DFT results

Calculations on a Si atom (bonded to 1 O at 1.69 Å and 3 Si at 2.36 to 2.42 Å; 2.8 Å from the defect's centre; 2.6 Å into the Si from the interface) at a regular Si-Si bond with added Cl (charge -1; 1.1 Å into the Si from the interface) in a stack of SiO2 on Si(001) (model 2) with r2SCAN ΔSCF on HSE06 geometries (remark: atoms' shifts narrowly missed their lab check; one small model of the interface; the passivant doesn't stay bonded at the defect; the frozen core made Si's shifts 12% too large in test molecules) yield a ΔBE (Si 2p, same atom, with defect minus without) of -0.38 eV.
Calculations on a Si atom (bonded to 4 C at 1.83 to 1.90 Å; 1.8 Å from the defect's centre; 1.4 Å into the 4H-SiC from the interface at the C face (000-1) of 4H-SiC) at a C dangling bond (backed by three Si) (charge 0; spin moment 1 μB; 1.0 Å into the 4H-SiC from the interface at the C face (000-1) of 4H-SiC) in a stack of polar-face SiO2/4H-SiC interface model 4 with r2SCAN ΔSCF on HSE06 geometries (remark: atoms' shifts narrowly missed their lab check; one small model of the interface; the mean of any spin-split line; the frozen core made Si's shifts 12% too large in test molecules) yield a Si 2p BE shift (reference: mean peak position inside defect-free 4H-SiC) of -0.18 eV.